(101) surface of α-cristobalite SiO$_2$ with 4.9 Q³ silanols/nm², band of the O-H stretch of hydrogen-bonded OH bonded to Si (one mode per cell) at the reacting site after the step O-Mo(NMe2)3* → O-MoH(NMe2)2* + MeN=CH2 (earlier: Mo(NMe2)4 binds at O-H and loses NMe2 as HNMe2), 1.6 nm² cell / DFT-PBEsol (remark: not checked against measurements; the product may have lower forms) / IR band intensity per simulation cell (electric field along the surface normal) 280 km/mol
bilayer of MoSiGeN4 (N-Si-N-Mo-N-Ge-N from the bottom) on MoSi2N4 in AbBcBbA BaAcAaB stacking, sites lettered from the bottom, anions in capitals, strained to a common lattice / optB86b-vdW (remark: not checked against measurements) / vacuum-aligned VBM (upper-side vacuum) -5.974 eV / conduction band minimum relative to the top vacuum level -4.468 eV
reaction Ni(dmap)2* → Ni(CH3N(CH3)CH2C(CH3)O)(dmap)* + H* on Al/Ni-terminated NiAl(110) precovered with 1.8 CH3CH(CH2)CH3 per nm², 1.64 nm² cell, dmap: 1-dimethylamino-2-propoxide / harmonic transition-state theory on optB88-vdW//rev-vdW-DF2 (remark: the same calculation in rev-vdW-DF2 missed its lab check on clean surfaces' barriers; the barrier may be far too high, as the path may not begin at the reactant's lowest pose; any barrier to entering the layer is left out; may be too fast, as any rise to the separated fragments isn't counted) / log10 of the unblocked reaction probability per gas-surface encounter at 300 °C (no blocking by the layer) 0.0
the reaction (Cp)* → cyclo[CCHCHCHCH]* + H* on Sc/Si-terminated ScSi(010) (axes c < a < b) / harmonic transition-state theory on optB88-vdW//rev-vdW-DF2 (remark: the same calculation in rev-vdW-DF2 missed its lab check on barriers) / log10 k$_f$(200 °C) in s⁻¹ -3.1 / log10 k$_f$(300 °C) in s⁻¹ -0.3 / log10 k$_f$(400 °C) in s⁻¹ 1.6 / log10 of the reverse rate coefficient in s⁻¹ per surface site at 300 °C, for unit coverages of the reacting species 2.3
interstitial H in amorphous In-Al-Zn oxide (In:Al:Zn = 3:1:2), 154-atom sample no. 5, Fermi level at the conduction band minimum, against ½H2 / HSE06 (relaxed in HSE06) (remark: a learned potential made the glass; the activation energy is too high, to judge by measurements on In-Ga-Zn oxides) / formation energy of the most stable site plus percolation barrier for migration, charge +1 0.36 eV
single Sn adatom on monolayer WSe$_2$ / r²SCAN+rVV10 (remark: this method missed its lab check on barriers) / ΔE$_{hop}$, easy direction 0.339 eV
cubic IrAl (No. 221), vacancy-assisted Zr migration, on Al's site, paired with a vacancy of Al / DFT (r2SCAN) (remark: not checked against measurements; the ideal crystal is unstable in this method; activation energies built on it missed their lab check) / 3D migration barrier 3.23 eV / highest saddle-point energy for solute jumps, relative to the most stable solute–vacancy pair 3.23 eV
alpha-quartz GeO$_2$, complex of a P-for-Ge substitution and an Y-for-Ge substitution, charge +1, spin 1/2, about C1 symmetry, nucleus: Ge with 4 O at 1.74 Å, 4.42 Å from the atom with the most spin / hybrid DFT (HSE06) (remark: a lower, rearranged state exists) / C$_Q$(⁷³Ge) 8.01 MHz / η$_{EFG}$ 0.60 / net unpaired spin inside the atomic Voronoi polyhedron 0.000 electrons
SnS-type SnGeSSe monolayer with Ge and Se on top and Sn and S on the bottom, in a form with no polar shift, on the polar form's lattice / r²SCAN+rVV10 (remark: not checked against measurements) / total energy with respect to the polar structure 312.35 meV per 4-atom cell
monoclinic ZrO2 (P21/c), Ga on Zr's site, charge 0, spin 1/2, about C1 symmetry, nucleus: O with 1 Ga at 2.16 Å and 2 Zr at 2.28 to 2.29 Å, with the most spin / hybrid DFT (HSE06) (remark: a lower, rearranged state exists) / ¹⁷O isotropic hyperfine coupling constant -48.2 MHz / uniaxial hyperfine constant b of the oxygen-17 nucleus (A∥ = a + 2b) -129 MHz / ¹⁷O quadrupole coupling constant -14.6 MHz / η$_{EFG}$ 0.26 / net unpaired spin inside the atomic Voronoi polyhedron 0.893 electrons / s-orbital spin population in the atom's PAW sphere 0.013 electrons
Zn$_2$SnO$_4$ (P$_{4122}$) with 12.5% Mo substitution for Sn (1.5×10²¹ cm⁻³), periodic array of neutral dopants, at the undoped r2SCAN lattice, no spin-orbit coupling / LAK on r²SCAN geometries (remark: not checked against measurements) / ε̄_d(maj) − E$_V$ of the Mo d level in the conduction band, majority spin 2.78 eV / lower edge of the majority-spin Mo d band in the conduction band relative to the VBM 2.74 eV / top of the majority-spin Mo d level in the conduction band above the valence band edge 2.88 eV / filling fraction of the majority-spin Mo d state in the conduction band 0.0 % / percentage of the majority-spin Mo d level in the conduction band residing on Mo 75 %
wurtzite ZnO, complex of an Ag-for-Zn substitution and a N-for-O substitution, charge +1, spin 1/2, about Cs symmetry, nucleus: O with 4 Zn at 1.93 to 2.03 Å, 4.8 Å from the atom with the most spin / PBEsol on HSE06 geometries (remark: this charge is never the stable one; the ground state is unsure) / ¹⁷O isotropic hyperfine coupling constant 2.83 MHz / uniaxial hyperfine constant b of the oxygen-17 nucleus (A∥ = a + 2b) 1.57 MHz / ¹⁷O quadrupole coupling constant -1.54 MHz / net unpaired spin inside the atomic Voronoi polyhedron -0.010 electrons